Computed values

Crystal & Case & Method & Remark & Result \\
\hline
AlH$_3$(N(CH$_3$)$_3$) adsorbed on Al/Ni-terminated NiAl(110) & - & rev-vdW-DF2 & - & adsorption-induced change in zero-point energy 0.03 eV; net Bader charge of the adsorbate 0.38 e; ΔWF on adsorption, 0.94 nm² per adsorbate -1.72 eV; largest harmonic frequency of the adsorbed species 3044 cm⁻¹ \\
SiH2(NHtBu)2 adsorbed on TiN(111), with a full layer of O in the places of the next N & coverage 0.68 per nm², intact & rev-vdW-DF2 & not checked against measurements; an idealized termination; at best metastable, as a reacted form is lower in r2SCAN+rVV10; a bond of the surface opens & adsorption energy, negative when adsorption is favourable -1.36 eV \\
wurtzite-type GaN with scandium substituted on 8.33% of the cation sites & stress-free, one quasi-random Ga44Sc4N48 cell, uniform polarization reversal through the layered hexagonal structure & PBEsol & the same calculation in r2SCAN+rVV10 missed its lab check; real films switch at far lower fields & theoretical intrinsic coercivity from the steepest slope of the polarization-reversal path, forward 34.2 MV/cm; intrinsic E$_c$ from the steepest slope of the path (backward) 34.5 MV/cm \\
low-density amorphous InGaZnO$_4$ (4.75 g/cm³) & In atom (neighbours O at 2.07, 2.10, 2.11, 2.12 and 2.24 Å; nearest metal Ga at 2.84 Å; 5.09 Å from the defect) at an O vacancy (charge +1; the missing O was bonded to 1 In and 2 Ga; nearest metals In at 1.8 Å, Ga at 1.8 Å, Ga at 2.8 Å, Ga at 3.2 Å and Zn at 3.6 Å) & HSE06 on r²SCAN geometries & a learned potential made the glass; this form is never the stable one in HSE06 & s-projected atomic spin population (PAW sphere) 0.008 electrons; p contribution to the atom's net spin in its projector augmented-wave (PAW) sphere 0.005 electrons; spin-up minus spin-down d occupation in the atom's PAW sphere 0.001 electrons \\
gaseous Ti(allyl)Cl3 & name: (allyl)trichlorotitanium & ωB97M-V//ωB97X-D3(BJ) & - & cation relaxation energy (E$_{rearranged}$ − E$_{neutral}$ geometry) -0.80 eV; anion relaxation energy (E$_{relaxed}$ − E$_{neutral}$ geometry) -0.44 eV \\
uncovered (111) face of CoSi$_2$ with a terminal silicon–cobalt–silicon trilayer & surface Co atom (bonded to 7 Si, and to P of the adsorbate; 0.4 Å below the adsorbate-free surface's top heavy atom) beside intact adsorbed PH3, coverage 0.91 per nm² & RPBE ΔSCF on r²SCAN+rVV10 geometries & its lab check passed, but had no case like this & Co 2p3/2 chemical shift referenced to the substrate's own Co 2p3/2 line 0.05 eV \\
isolated neutral Ge–Sn atom pair & lowest electronic state found, spin-unrestricted & scalar-relativistic PBE0 & unlike r2SCAN's & difference between the numbers of majority- and minority-spin electrons at 0.4 Å 2 \\
zinc-blende InP & P interstitial ($\mathrm{P_{i}}$), charge 0, spin 1/2, about Cs symmetry, nucleus: P with 4 In at 2.52 to 2.56 Å, 4.16 Å from the atom with the most spin, mean of 2 alike & HSE06 & the isotropic part lacks core polarization & ³¹P Fermi contact hyperfine constant 26.7 MHz; axial hyperfine parameter b of phosphorus-31 (with A∥ = a + 2b) 3.75 MHz \\
diamond (C) & complex of N at a substitutional site and a H interstitial ($\mathrm{N_{C}}$–$\mathrm{H_{i}}$), charge +1, spin 1/2, about C3v symmetry, nucleus: C with 4 C at 1.53 to 1.56 Å, 2.53 Å from the atom with the most spin, mean of 6 alike & HSE06 & - & smallest-magnitude principal value of the ¹³C hyperfine tensor 5.36 MHz; intermediate-magnitude principal value of the ¹³C hyperfine tensor 5.61 MHz; ¹³C hyperfine tensor eigenvalue with the largest absolute value 8.57 MHz; core-polarization correction to the ¹³C Fermi-contact hyperfine coupling -0.54 MHz \\
unmodified ruthenium (0001) & ordered monolayer of the carboxylic acid C12H24O2 (R-COOH → RCOO* + ½ H2, R = undecyl) & r²SCAN+rVV10 on rev-vdW-DF2 geometries & this kind of calculation missed its lab check & surface coverage that minimizes the energy per molecule (out of 3.97, 4.54 and 5.29) 4.54 molecules/nm² \\
gaseous SbI3 & name: antimony triiodide & ωB97M-V without VV10//ωB97X-D3(BJ) & - & permanent dipole moment (PDM) 1.43 D \\
gas-phase dissociative electron attachment e⁻ + ZrCl2(NEt2) → ZrCl2⁻ + NEt2 & - & PBE0-D3(BJ)//ωB97X-D3(BJ) & not checked against measurements & thermodynamic threshold (T = 0 K) 2.73 eV \\
the reaction SiHCl* → SiCl* + H* on Si/Ti-terminated Ti5Si3(0001) & - & r²SCAN+rVV10//rev-vdW-DF2 & not checked against measurements; run without spin, with rev-vdW-DF2's change with spin added; the program warned about an electronic state & reaction energy with each species adsorbed separately -0.53 eV \\
Rh atom inserted into amorphous Si$_3$N$_4$ & charge 0, mean over cells & r2SCAN & a learned potential made the glass; the guest binds to a flaw of the glass in some cells & QTAIM charge of Rh at the start of migration -0.14 e; total spin moment at the initial state (IS) of the hop 1 μ_B; nearest-neighbor distance of Rh in the initial state of migration 2.10 Å; network deformation energy of the glass in the initial configuration of the diffusion hop 2.46 eV \\
3C-SiC & Cl substituting for C ($\mathrm{Cl_{C}}$), in its lowest form at each charge & r2SCAN & not checked against measurements & relaxation volume in charge state +2 with the Fermi level at the valence band maximum 11.0 Å3; relaxation volume in charge state +2 with the Fermi level at the conduction band minimum 10.1 Å3; strain derivative of the defect formation energy, dE_f/dε, for biaxial tension in the (001) plane, q = +2, E$_F$ at the VBM -211 meV/%; rate of change of formation energy with axial tensile strain, stress applied along [110] only, charge +2, electron chemical potential at the valence band maximum -112 meV/% \\
beta-Si$_3$N$_4$ & Ti interstitial ($\mathrm{Ti_{i}}$), charge +1, spin 3/2, about S6 symmetry, nucleus: N with 3 Si at 1.73 to 1.74 Å, 3.28 Å from the atom with the most spin, mean of 6 alike & HSE06 & - & l = 1 component of the spin population in the atom's PAW sphere 0.007 electrons \\
pyrrole adsorbed on amorphous SiO2 with 4.1 OH per nm² & coverage 0.69 per nm², intact & r²SCAN+rVV10 & one small patch, and a learned potential made the glass; the surface is metastable, as it has a lower form & deformation energy of the surface 0.12 eV; deformation energy of the adsorbate 0.01 eV; E$_{int}$ between the deformed adsorbate and surface -0.90 eV; nonlocal dispersion contribution to the adsorption energy -0.25 eV \\
Si(111), each top Si atom capped by one H, after adsorption of 3.5 HF nm⁻² & reaction HF(g) → HF(surface, split or whole), 1.15 nm² cell & HSE06//r²SCAN+rVV10 & r2SCAN+rVV10 missed its lab check on metals; a rebuilt layer, which a real surface needn't reach & mean differential reaction energy over the range from zero to this coverage -0.93 eV; mean energy change of the reaction on going from 2.6 nm⁻² to this coverage -0.92 eV \\
formation of [Ge(OH)$_6$]²⁻ and H⁺ from [Ge(OH)$_5$]⁻ and H$_2$O in water & - & PBE0-D3(BJ)/SMD//B3LYP-D4 with no outer waters and a literature proton hydration energy & the same calculation in ωB97M-V/SMD missed its lab check; the method's mean absolute error on like measurements is 4.1 log units & acidity constant pK_a at 25 °C 22.8 \\
clean Si(001)-2×1, with its top layer of As & reaction Sb (adatom) + As (top layer) → Sb (top layer) + As (adatom) (an adatom's exchange into the top layer), 2.36 nm² cell & transition-state theory on rev-vdW-DF2//r²SCAN+rVV10 & not checked against measurements; a lower path may exist & decadic logarithm of the kinetic constant for passing over the barrier, k in s⁻¹, at 400 °C 3.1; decadic logarithm of the kinetic constant for passing over the barrier, k in s⁻¹, at 600 °C 5.3; decadic logarithm of the kinetic constant for passing over the barrier, k in s⁻¹, at 800 °C 6.7; decadic logarithm of the kinetic constant for passing over the barrier, k in s⁻¹, at 1000 °C 7.7 \\
amorphous HfO$_2$ surface with an OH density of 6.7 nm⁻² & reaction O-H* + Hf(MeCp)2Me(OMe) → O-Hf(MeCp)2Me* + MeOH (Hf(MeCp)2Me(OMe) = methoxo(methyl)bis(methylcyclopentadienyl)hafnium) at a full inhibitor layer of (dimethylamino)trimethylsilane (bound by SiMe3(NMe2) + H* → SiC3H9* + C2H7N; 2.5 per nm²), less one molecule per cell,, 1.19 nm² cell, gas at 10 Pa & transition-state theory on rev-vdW-DF2//r²SCAN+rVV10 & not checked against measurements; one patch of a glass that a learned potential made; with estimated vibrations & base-10 logarithm of the per-site net rate in s⁻¹ at 150 °C, assuming no competing reactions -14.0; base-10 logarithm of the per-site net rate in s⁻¹ at 250 °C, assuming no competing reactions -12.4; base-10 logarithm of the per-site net rate in s⁻¹ at 350 °C, assuming no competing reactions -11.2 \\
the Σ5 (310)[001] symmetric tilt grain boundary in fcc Ir & - & RPBE & not checked against measurements & W$_{sep}$ 4.09 J/m2 \\
S_Si in RhSi(011) (MnP type, Si termination, depth 4.2 Å) & axes b < a < c & r²SCAN+rVV10 on rescaled rev-vdW-DF2 geometries & the same calculation in rev-vdW-DF2 missed its lab check on pure metals; run without spin, though it may be magnetic & substitution energy of S for Si (S referenced to gas-phase H$_2$S minus H$_2$, Si to solid Si) 1.24 eV \\
hexagonal GaN & Mo substituting for Ga ($\mathrm{Mo_{Ga}}$), in its lowest form at each charge & DD-r²SCAN & not checked against measurements & (3+/2+) charge transition level above the VBM 0.96 eV; shift per unit pressure of the (+3/+2) defect level measured from the valence band edge, E$_T$ − E$_V$ -14 meV/GPa; pressure derivative of the (+3/+2) level depth below the conduction-band minimum 52 meV/GPa \\
the aqueous conversion of [Ga(C3H2O4)2(H2O)2]⁻ (octahedral, singlet, ligand bound by 4 carboxyl O) to [Ga(C3H2O4)2(H2O)]⁻ (trigonal bipyramidal, singlet, ligand bound by 4 carboxyl O) & balanced by liquid water; ligand, in any protonation state: malonate & PBE0-D3(BJ)/SMD//B3LYP-D4 with no outer waters & not checked against measurements & ΔG⦵ at 25 °C 9.6 kJ/mol \\
polar orthorhombic (Pca21) Hf$_{0.5}$Zr$_{0.5}$O$_2$ with Sr on 9.38% of the cation sites and compensating vacancies on 4.69% of the O sites & stress-free, one quasi-random Zr15Hf14Sr3O61 cell, single domain, axis 1 the long one and 3 along the polarization as counted from fluorite & PBEsol & not checked against measurements & C11 300 GPa; C22 326 GPa; C33 335 GPa; C23 121 GPa; C13 114 GPa; C12 128 GPa \\
the gas-phase reaction [ZnMe(SH)]2 → 2 ZnMe(SH) & - & ωB97M(2)//PBE0-D3(BJ) & not checked against measurements & 298 K dissociation enthalpy 75.2 kJ/mol \\
polar orthorhombic ZrO$_2$ & Ir substituting for Zr ($\mathrm{Ir_{Zr}}$), with the pure elements as reservoirs & rev-vdW-DF2 with HSE06 band edges & not checked against measurements & E$_{form}$ (E$_F$ at midgap) 9.74 eV; ground-state defect charge for E$_F$ − E$_V$ = E$_g$/2 -1 e \\
an adatom of O on free-standing monolayer MoS2 (2H) under 2% biaxial compression & - & HSE06 & such values missed their lab check & (0/-) charge transition level above the VBM 2.66 eV; (0/-) charge transition level below the CBM -0.16 eV; ε(0/-1) vs. vacuum -3.63 eV \\
polar orthorhombic (Pca21) HfO$_2$ with Pb on 6.25% of the cation sites and compensating vacancies on 3.12% of the O sites & stress-free, one quasi-random Hf30Pb2O62 cell, uniform polarization reversal through the tetragonal structure & r²SCAN+rVV10 & this method missed its lab check; the tetragonal structure is distorted; real films switch at far lower fields & theoretical intrinsic coercivity from the steepest slope of the polarization-reversal path, forward 22.5 MV/cm; intrinsic E$_c$ from the steepest slope of the path (backward) 14.7 MV/cm \\
O vacancy in the vicinity of the a-Al$_2$O$_3$/a-ZrO$_2$ interface & 0.1 Å into the amorphous Al2O3 from interface 1, total charge 0, reaction: the O vacancy + H2 → 2 H on its cations & r²SCAN+rVV10 & one path at one site in one model; not checked against measurements & final-state energy relative to the isolated neutral site and gas-phase H$_2$ -1.70 eV \\
amorphous Al2O3 with 7.2 OH per nm² & reaction SiMe2(NMe2)2 → SiMe2(NMe2)* + NMe2* (SiMe2(NMe2)2 = bis(dimethylamino)dimethylsilane), 1.11 nm² cell & ωB97M-V//r²SCAN+rVV10 & r2SCAN+rVV10 missed its lab check on barriers; one patch of a glass that a learned potential made; other bonds change too; the saddle covers only part of the step; the slab has a lower form & E$_a$ from the adsorbed state 1.79 eV; TS energy relative to separated reactants 0.27 eV \\